According to r2SCAN with half a core hole, an O atom (neighbours Ga at 1.77 Å (which has 3 O), Zn at 1.96 Å (4 O), Zn at 2.02 Å (4 O); 1.86 Å from the defect) at an O vacancy (charge +2; the missing O was bonded to 1 Ga and 2 Zn; nearest metals Zn at 2.0 Å, Ga at 2.0 Å, Zn at 2.5 Å, Zn at 3.2 Å and Ga at 3.2 Å) in amorphous oxide of Ga and Zn in the atomic ratio 1:5 (1 eV broadening, energy scale calibrated to ZnO's measured peak) (remark: such values missed their lab check; a learned potential made the glass) has an O K-edge NEXAFS peak position (5th of 5) of 546.0 eV. At the r2SCAN with half a core hole level, an O atom (neighbours Zn at 1.89 Å (which has 4 O), Zn at 1.96 Å (4 O), In at 2.14 Å (5 O); 2.31 Å from the defect) at an O vacancy (charge +2; the missing O was bonded to 2 In and 2 Zn; nearest metals Zn at 2.3 Å, In at 2.3 Å, In at 2.3 Å, Zn at 2.8 Å and Zn at 3.2 Å) in amorphous mixed oxide of indium, gallium and zinc in the atomic proportions 1:1:2 (1 eV broadening, energy scale calibrated to ZnO's measured peak) (remark: such values missed their lab check; a learned potential made the glass) shows an O K-edge NEXAFS peak position (5th of 6) of 544.0 eV and an O K-edge NEXAFS peak position (6th of 6) of 547.3 eV. According to r2SCAN with half a core hole, an O atom (neighbours In at 2.05 Å (which has 5 O), In at 2.06 Å (5 O), In at 2.14 Å (5 O)) in amorphous oxide of In and Zn in the atomic ratio 5:1 (defect-free, quenched sample 2, 1 eV broadening, energy scale calibrated to ZnO's measured peak) (remark: such values missed their lab check; a learned potential made the glass) has an O K-edge NEXAFS peak position (5th of 5) of 543.5 eV. At the LAK with a full core hole on r2SCAN geometries level, an O atom (neighbours Ga at 1.77 Å (which has 3 O), Zn at 1.96 Å (4 O), In at 2.19 Å (5 O); 3.48 Å from the defect) at an O vacancy (charge +2; the missing O was bonded to 1 Ga and 2 Zn; nearest metals Zn at 2.2 Å, Ga at 2.7 Å, Zn at 2.8 Å, Zn at 3.0 Å and Ga at 3.5 Å) in amorphous InGaZnO4 (cooled at 3 K/ps) (1 eV broadening, energy scale calibrated to ZnO's measured peak) (remark: such values missed their lab check; a learned potential made the glass; includes a lasting rearrangement of the glass) shows an O K-edge NEXAFS peak position (5th of 5) of 545.5 eV.